Simulation summary

crystal	space group	system	method	result
L21 AlVNi2	-	(111) slab, without spin polarization	DFT-PBEsol	surface energy 2.36 J/m²
La5Sb4Te	Immm	(010) surface	RPBE	adsorption energy of whole CO2 in RPBE -0.63 eV
orthorhombic Zr4BN2	Cmmm, no. 65	(110) slab	DFT-r2SCAN	surface energy 2.26 J/m²
triclinic VHf5Ba24O36	P-1, no. 2	-	DFT-r2SCAN	energy of formation -3.07 eV per atom
YCoO3	Pnma	-	r²SCAN+rVV10	density 6.42 g/cm³; energy above competing phases -25 meV/atom; cohesive energy 6.25 eV/atom
hexagonal Pd2Si	-	-	time-dependent r²SCAN	main peak of electron energy loss by TDDFT 23.5 eV
tetragonal SnCd2Gd	I4/mmm, no. 139	-	DFT-r2SCAN	volume 25.1 Å³ per atom
CaAgIn4	Cmcm	(010) surface	DFT-r2SCAN	work function 4.11 eV